Computed values

Q: What does DFT-r2SCAN give for Hg2Pb2SSeTe2 in Cmm2?
A: The V/N is 36 Å³ per atom.